{"compound": "the gas-phase reaction Pb(OtBu)2 → Pb(OtBu) + OtBu", "method": "ωB97M-V//PBE0-D3(BJ)", "remark": "not checked against measurements", "bond dissociation enthalpy at 298 K [kJ/mol]": 273.1, "Gibbs energy of reaction at 298 K and 1 bar [kJ/mol]": 217, "Gibbs energy of reaction at 500 K and 1 bar [kJ/mol]": 176, "Gibbs energy of reaction at 700 K and 1 bar [kJ/mol]": 136}
{"compound": "gas-phase reaction Hf(OMe)3(OEt) → Hf(OMe)2(OEt) + OMe", "method": "CCSD(T)//PBE0-D3(BJ)", "remark": "not checked against measurements", "bond dissociation enthalpy at 298 K [kJ/mol]": 496.0}
{"compound": "gas-phase reaction PMe → P + Me", "method": "CCSD(T)//PBE0-D3(BJ)", "bond dissociation enthalpy at 298 K [kJ/mol]": 254.8}
{"compound": "the gas-phase reaction Rh(Me-amd)(CO)2 → Rh(Me-amd)(CO) + CO", "system": "Me-amd: N,N'-dimethylacetamidinato", "method": "r²SCAN-D4//PBE0-D3(BJ)", "remark": "not checked against measurements", "bond dissociation enthalpy at 298 K [kJ/mol]": 243.0}
{"compound": "gas-phase reaction VH4 → VH3 + H", "method": "ωB97M-V//PBE0-D3(BJ)", "remark": "not checked against measurements", "bond dissociation enthalpy at 298 K [kJ/mol]": 161.0, "Gibbs energy of reaction at 298 K and 1 bar [kJ/mol]": 128, "Gibbs energy of reaction at 500 K and 1 bar [kJ/mol]": 105, "Gibbs energy of reaction at 700 K and 1 bar [kJ/mol]": 83}
{"compound": "the gas-phase reaction Ge(GeH3)Cl3 → GeCl3 + GeH3", "method": "CCSD(T)//PBE0-D3(BJ)", "bond dissociation enthalpy at 298 K [kJ/mol]": 288.9}
{"compound": "gas-phase reaction SnMe4 → SnMe3 + Me", "method": "CCSD(T)//PBE0-D3(BJ)", "bond dissociation enthalpy at 298 K [kJ/mol]": 294.6}
{"compound": "the gas-phase reaction CH3I → CH3 + I", "method": "ωB97M(2)//PBE0-D3(BJ)", "bond dissociation enthalpy at 298 K [kJ/mol]": 235.6}
{"compound": "gas-phase reaction Ba(OEt)2 → Ba(OEt) + OEt", "method": "ωB97M(2)//PBE0-D3(BJ)", "remark": "not checked against measurements", "bond dissociation enthalpy at 298 K [kJ/mol]": 378.5}
{"compound": "the gas-phase reaction Sb(NHtBu)3 → Sb(NHtBu)2 + NHtBu", "method": "r²SCAN-D4//PBE0-D3(BJ)", "remark": "not checked against measurements", "bond dissociation enthalpy at 298 K [kJ/mol]": 233.8}
{"compound": "the gas-phase reaction GeMe3(OMe) → GeMe2(OMe) + Me", "method": "PBE0-D3(BJ)", "bond dissociation enthalpy at 298 K [kJ/mol]": 325.2, "reaction entropy at 298 K and 1 bar [J/(mol K)]": 168}
{"compound": "gas-phase reaction SiH3I → SiH3 + I", "method": "ωB97M-V//PBE0-D3(BJ)", "bond dissociation enthalpy at 298 K [kJ/mol]": 300.9, "Gibbs energy of reaction at 298 K and 1 bar [kJ/mol]": 263, "Gibbs energy of reaction at 500 K and 1 bar [kJ/mol]": 237, "Gibbs energy of reaction at 700 K and 1 bar [kJ/mol]": 212}
{"compound": "the gas-phase reaction TaF4(OEt) → TaF4 + OEt", "method": "r²SCAN-D4//PBE0-D3(BJ)", "remark": "not checked against measurements", "bond dissociation enthalpy at 298 K [kJ/mol]": 429.6}
{"compound": "gas-phase reaction TeMe(SiMe3) → TeMe + SiMe3", "method": "r²SCAN-D4//PBE0-D3(BJ)", "remark": "spin-orbit coupling is treated only roughly", "bond dissociation enthalpy at 298 K [kJ/mol]": 260.2}
{"compound": "the gas-phase reaction LaCp2(NHtBu) → LaCp2 + NHtBu", "method": "PBE0-D3(BJ)", "remark": "not checked against measurements", "bond dissociation enthalpy at 298 K [kJ/mol]": 350.9, "reaction entropy at 298 K and 1 bar [J/(mol K)]": 171}
{"compound": "gas-phase reaction SbH2(NMe2) → SbH2 + NMe2", "method": "PBE0-D3(BJ)", "remark": "not checked against measurements", "bond dissociation enthalpy at 298 K [kJ/mol]": 193.1, "reaction entropy at 298 K and 1 bar [J/(mol K)]": 169}
{"compound": "gas-phase reaction GeMe(NMe2)3 → Ge(NMe2)3 + Me", "method": "CCSD(T)//PBE0-D3(BJ)", "bond dissociation enthalpy at 298 K [kJ/mol]": 323.7}
{"compound": "gas-phase reaction GaH3(py) → GaH3 + pyridine", "system": "py: pyridine", "method": "ωB97M(2)//PBE0-D3(BJ)", "remark": "this method missed its lab check", "bond dissociation enthalpy at 298 K [kJ/mol]": 96.6}
{"compound": "gas-phase reaction AlH2Ph → AlH2 + Ph", "method": "ωB97M-V//PBE0-D3(BJ)", "remark": "not checked against measurements", "bond dissociation enthalpy at 298 K [kJ/mol]": 399.5, "Gibbs energy of reaction at 298 K and 1 bar [kJ/mol]": 351, "Gibbs energy of reaction at 500 K and 1 bar [kJ/mol]": 317, "Gibbs energy of reaction at 700 K and 1 bar [kJ/mol]": 285}
{"compound": "gas-phase reaction WF5(OMe) → WF5 + OMe", "method": "ωB97M(2)//PBE0-D3(BJ)", "remark": "not checked against measurements", "bond dissociation enthalpy at 298 K [kJ/mol]": 383.7}
{"compound": "gas-phase reaction SiH3(nPr) → SiH3 + nPr", "method": "CCSD(T)//PBE0-D3(BJ)", "bond dissociation enthalpy at 298 K [kJ/mol]": 353.5}
{"compound": "gas-phase reaction AuCl(SMe2) → AuCl + Me2S", "method": "ωB97M(2)//PBE0-D3(BJ)", "remark": "this method missed its lab check", "bond dissociation enthalpy at 298 K [kJ/mol]": 217.2}
{"compound": "the gas-phase reaction SiMe3(NHtBu) → SiMe3 + NHtBu", "method": "ωB97M(2)//PBE0-D3(BJ)", "remark": "not checked against measurements", "bond dissociation enthalpy at 298 K [kJ/mol]": 431.6}
{"compound": "gas-phase reaction LaCp2(OtBu) → LaCp2 + OtBu", "method": "ωB97M-V//PBE0-D3(BJ)", "remark": "not checked against measurements", "bond dissociation enthalpy at 298 K [kJ/mol]": 487.2, "Gibbs energy of reaction at 298 K and 1 bar [kJ/mol]": 444, "Gibbs energy of reaction at 500 K and 1 bar [kJ/mol]": 411, "Gibbs energy of reaction at 700 K and 1 bar [kJ/mol]": 378}